Calculated properties

crystal  symmetry  system  theory  remark  result
Ba2Pd  I4/mmm  on the lattice of Sr2Pd  r²SCAN-L  -  average DOS within approximately ±0.2 eV of the Fermi level 0.855 states/eV per atom; mean Fermi speed 3.187 10⁵ m/s
TiNbSi2As2  P4mm  -  r²SCAN+SOC  -  average DOS within approximately ±0.2 eV of the Fermi level 0.294 states/eV per atom
wolfram (W)  P6/mmm  -  PBEsol  -  average DOS within approximately ±0.2 eV of the Fermi level 1.321 states/eV per atom; mean Fermi speed 3.591 10⁵ m/s
HfZrBi  I4/mmm  -  r2SCAN  -  average DOS within approximately ±0.2 eV of the Fermi level 0.709 states/eV per atom
Mg2NiN2  C2/m  (001) plane strained biaxially by +3%, remaining dimensions unchanged  MS-B86bl  -  average DOS within approximately ±0.2 eV of the Fermi level 0.135 states/eV per atom
InTeS  Cmcm  under an applied pressure of 4.5 GPa  PBEsol+D3(BJ)+SOC  doubtful: the result may owe much to the strain of another method's geometry  average DOS within approximately ±0.2 eV of the Fermi level 0.232 states/eV per atom
SrPtZn  P6_3/mmc  fixed BaPtZn cell  HSE06  doubtful  average DOS within approximately ±0.2 eV of the Fermi level 0.348 states/eV per atom
LaNi2PN  Cmcm  -  HISS+SOC  -  average DOS within approximately ±0.2 eV of the Fermi level 0.342 states/eV per atom